RS-DDH run on CrLi₃O₈ (space group I-42m) finished: magnetic moment = 0.1 μB per atom
MGGAC run on CuNi₂Pd₄Co (space group P4mm) finished: magnetic moment = 0.6 μB per atom